Task: estimate the DFT-r2SCAN result for Mn6AlGe in P4/mmm.
Answer: absolute spin polarisation at the Fermi level 45 %